DFT results

Q: What does r2SCAN give for Pt$_8$CoMn$_2$ [No. 12]?
A: The magnetisation is 0.22 T and the spin polarisation at Fermi level is -11 %.